| compound | symmetry | functional | configurational energy (I4/m ordering taken as zero) [meV atom⁻¹] |
|---|---|---|---|
| Sr2TiSnO6 | P4/mcc | MACE-MPA-0 (machine-learned potential) | 16.23 |